H2O2 on (2×1) Si0.5Ge0.5(100) with the dimer dangling bonds saturated by hydrogen, one H per dimer atom, non-dissociative adsorption, θ = 0.82 nm⁻² by RPBE-D3//r2SCAN+rVV10 (remark: not checked against measurements; one random arrangement of the alloy; at best metastable, as a reacted form is lower in r2SCAN+rVV10) → adsorption energy (negative if bound) -0.22 eV
rutile TiO2, titanium-site carbon (C_{Ti}), atoms exchanged with reservoirs of the pure elements by r2SCAN with HSE06 band edges (remark: not checked against measurements) → E_form (EF at midgap) 7.19 eV, stable charge state q at midgap EF 0.00 e
alpha-Si3N4, silicon-site lanthanum (La_{Si}), Wyckoff 6c, CN = 4 (N), d_avg = 1.74 Å by r2SCAN with HSE06 band edges (remark: less sure for a partly filled d or f shell; a charge may not be stable; an unsure finite-size correction; the carriers may be the host's own; the host's gap may be too narrow; this method missed its lab check) → triple donor level (+3/+2) above Ev 0.20 eV, triple donor level (+3/+2) below Ec 5.93 eV
Ru in P63/mmc, compressed along the [10-10] axis, cell otherwise free to relax by DFT (r2SCAN) (remark: past the first instability in r2SCAN) → length of the most stretched Ru–Ru bond at 11% compressive strain 2.870 Å, length of the most stretched Ru–Ru bond at 12% compressive strain 2.916 Å, length of the most stretched Ru–Ru bond at 12.2% compressive strain 2.931 Å, length of the most stretched Ru–Ru bond at 12.5% compressive strain 2.955 Å, length of the most stretched Ru–Ru bond at 12.8% compressive strain 2.966 Å
amorphous oxide with a metal composition of In:Ga:Zn = 3:2:1, O atom (bonded to 3 In; to 4 In without the defect; 3.38 Å from the defect) at an O vacancy holding one H (charge -1; as H on metal; the missing O was bonded to 2 In and 2 Ga; nearest metals In at 2.0 Å, In at 2.3 Å, Ga at 2.3 Å, Ga at 2.3 Å and In at 2.9 Å) by DFT (r2SCAN) (remark: not checked against measurements; a learned potential made the glass; it may ionize in a larger cell; metals trap two of the electrons, and in HSE06 such forms are almost never as stable as charge +1; without the cell's charged background, about 0.2 eV higher per unit of positive charge; with the core hole its sign may differ) → initial-state chemical shift of the O 1s binding energy from its mean in the defect-free film -0.32 eV, defect-induced initial-state shift in the O 1s binding energy of the same atom -0.18 eV
gaseous AlMe2(OH), name: hydroxodimethylaluminium by binary-encounter-Bethe (BEB) theory on Hartree-Fock orbitals with an ωB97M-V threshold (remark: not checked against measurements) → Maxwellian-averaged ionization rate coefficient at an electron temperature of 2 eV 1.9e-16 m³/s, Maxwellian-averaged ionization rate coefficient at an electron temperature of 3 eV 1.7e-15 m³/s, Maxwellian-averaged ionization rate coefficient at an electron temperature of 5 eV 1.2e-14 m³/s, Maxwellian-averaged ionization rate coefficient at an electron temperature of 10 eV 6.9e-14 m³/s
the gas-phase dissociative ionization e⁻ + GeFCl2 → GeCl2⁺ + F + 2 e⁻ by CCSD(T)//ωB97X-D3(BJ) (remark: not checked against measurements) → 0 K thermochemical limit for the reaction 13.33 eV
Ti(OiPr)4 adsorbed on bare rutile SnO2(110), coverage 0.58 per nm², intact by rev-vdW-DF2//r2SCAN+rVV10 (remark: not checked against measurements; depends on the slab's thickness) → adsorption energy (negative if bound) -2.71 eV
boron–calcium neutral-atom pair in isolation, lowest-lying state found, measured from the free-atom dissociation limit by scalar-relativistic ωB97M-V (remark: not checked against measurements) → pair potential V(r) at r = 0.35 Å 704.5 eV, pair potential V(r) at r = 0.4 Å 506.9 eV, pair potential V(r) at r = 0.45 Å 378.1 eV, pair potential V(r) at r = 0.5 Å 291.2 eV, pair potential V(r) at r = 0.6 Å 181.8 eV, pair potential V(r) at r = 0.7 Å 113.0 eV
4H-SiC, carbon-site bismuth (Bi_{C}), 4H polytype, C(h) site, q = +1, no phonon-carrier scattering, defect concentration 1×10²⁰ cm⁻³, directionally averaged by HSE06 (partly with r2SCAN force constants) + T-matrix and Boltzmann transport (remark: the same calculation in r2SCAN missed its lab check on dopants that give free carriers; the defect's scattering is probably a little low; from a small supercell, whose images affect the defect strongly) → κ_lat at 300 K with the defect modeled as a pure force-constant perturbation 293 W/m·K
elementary step CH3NHCHCH2* → CH3NHCHCH* + H* at the Co/Si-terminated (100) surface of CoSi by optB88-vdW//rev-vdW-DF2 (remark: the same calculation in rev-vdW-DF2 missed its lab check) → energy barrier for the surface reaction from the adsorbed initial state 1.01 eV, transition-state energy referenced to the vapor-phase reactant -0.75 eV
lithium interstitial in amorphous TaN, relaxed from the largest voids, site-averaged by RPBE on r2SCAN geometries (remark: not checked against measurements; a learned potential made the glass; the glass settled further at some sites) → heat of solution relative to bulk Li -0.56 eV